compound & symmetry & system & functional & remark & result \\
\hline
Co$_3$Ni$_2$ & P4/mmm, no. 123 & under biaxial strain of +2.25% in the (110) plane & MEAM (force field) & - & energy relative to the unstrained cell 9.311 meV/atom; mean in-plane stress, positive in tension 5.852 GPa \\
Au$_2$Cs$_3$I & P4/mmm, no. 123 & - & DFT-PBEsol & - & formation energy -0.67 eV per atom \\
Se$_4$SnZr & P2/m, no. 10 & - & vdW-DF-C09 & - & density of states within about 0.2 eV of the Fermi level 0.286 states/eV per atom \\
HfPt$_2$ & I4/mmm, no. 139 & - & LAK & - & density of states within about 0.2 eV of the Fermi level 0.447 states/eV per atom; mean Fermi velocity 4.780 10⁵ m/s \\
ordered Cd$_{0.5}$Hg$_{0.5}$BeS$_2$ & I-42m, no. 121 & - & DFT-HSE06 & - & electron effective mass 0.23 electron masses \\
MoPdTi$_2$ & P4/mmm, no. 123 & - & DFT-HSE06 & - & calculated band gap 0.00 eV \\
Al$_2$N$_4$SnZn & Pm, no. 6 & ordering with Pm symmetry, 62% of pairs unlike & DFT-HSE06 & - & lattice constant a 5.234 Å; lattice constant b 3.237 Å; lattice constant c 5.609 Å; density 5.138 g/cm³; mean distance to the nearest neighbour 1.911 Å \\
AlCuF$_6$Rb & P312, no. 149 & - & rSCAN & doubtful: it includes the strain energy of another functional's geometry & formation energy -2.97 eV per atom \\
Ca$_3$FeNb$_2$O$_9$ & P-3m1, no. 164 & at 12 gigapascals & DFT-PBEsol & doubtful: the cells may be in different spin or electronic states, so their differences needn't come from the stated change & change in volume -10.60 % \\
AsSbSc & P4/nmm, no. 129 & - & DFT-r2SCAN & - & formation energy -0.64 eV per atom \\
ordered LaAs$_2$O$_4$Br$_{0.5}$Cl$_{0.5}$ & I4/mmm, no. 139 & - & DFT-HSE06 & - & calculated band gap 1.08 eV \\
ordered Ag$_2$Sn$_{0.5}$Si$_{0.5}$STe$_2$ & Cm, no. 8 & +3.6% [010] uniaxial strain & DFT-PBEsol & - & volume 27.5 Å³ per atom \\
HfS$_4$Sn & C2/m, no. 12 & - & TM & - & electron effective mass 0.49 electron masses \\
BiCuO$_2$ & P2$_1$/m, no. 11 & - & DD-r2SCANH & - & calculated band gap 1.87 eV \\
MoO$_6$TiZr & Cm, no. 8 & - & PET-OMat-S (machine-learned potential) & - & lowest optical phonon at the zone centre (negative if imaginary) 77.46 cm⁻¹ \\
Y2MnNi4As3 & P-4m2 & - & DFT-HSE06 & - & magnetic moment 0.46 μB per atom \\